Simulation summary

transition state of the gas-phase addition Ta((CH3)3CN)(N(CH3)2)3 + N2H4 → Ta((CH3)3CNH)(N(CH3)2)3(NH2NH), on the singlet surface
functional: ωB97X-D3(BJ)
H-N distance (breaking bond): 1.35 Å
H-N Mayer bond order (breaking bond): 0.40
Ta-N distance (forming bond): 2.31 Å
Ta-N Mayer bond order (forming bond): 0.63
H-N distance (forming bond): 1.26 Å
H-N Mayer bond order (forming bond): 0.41

Si(OH)(OSiH<sub>3</sub>)<sub>3</sub>···C<sub>6</sub>H<sub>5</sub>NHCH<sub>3</sub> product complex formed from C<sub>6</sub>H<sub>5</sub>NH<sub>2</sub> and Si(OCH<sub>3</sub>)(OSiH<sub>3</sub>)<sub>3</sub> in the gas phase, singlet; second reactant: a molecular model of a methoxy group; surface modeled: silica
functional: ωB97X-D3(BJ)
H-N distance (bond that the reaction breaks): 1.85 Å
H-N Mayer bond order (bond that the reaction breaks): 0.08
C-O distance (bond that the reaction breaks): 3.48 Å
C-O Mayer bond order (bond that the reaction breaks): 0.00
H-O distance (bond that the reaction forms): 0.98 Å
H-O Mayer bond order (bond that the reaction forms): 0.89

product complex of the gas-phase silylation Nb(N(CH3)2)5 + SiH4 → Nb(N(CH3)2)4(SiH3) + HN(CH3)2, singlet state
functional: ωB97X-D3(BJ)
H-N distance (bond that the reaction forms): 1.01 Å
H-N Mayer bond order (bond that the reaction forms): 0.91

reactant complex of the gas-phase reaction Ru(chd)(CO)2 + SiH3NHSiH3 → RuH(N(SiH3)2)(chd)(CO)2, singlet; second reactant: a molecular model of an imide bridge; surface modeled: silicon nitride; chd: 1,3-cyclohexadiene
functional: ωB97X-D3(BJ)
H-N distance (bond that the reaction breaks): 1.01 Å
H-N Mayer bond order (bond that the reaction breaks): 0.91
Ru-H distance (bond that the reaction forms): 4.38 Å
Ru-H Mayer bond order (bond that the reaction forms): 0.00
Ru-N distance (bond that the reaction forms): 3.49 Å
Ru-N Mayer bond order (bond that the reaction forms): 0.00